Ag3Mg2O2(AsO4) (Cm) / HSE06 / theoretical lowest direct bandgap: 2.52 eV / theoretical band-gap energy (incl. SOC): 2.16 eV
Y5W4Mo2O26 (P-1, triclinic) / r2SCAN+U / B0: 71 GPa
TaW2Mo(110) surface (Fm-3m, cubic) / r²SCAN / WF: 4.71 eV
PaSnGe (Cmcm, orthorhombic) / r²SCAN / total magnetic moment per atom: 0.00 μ_B/atom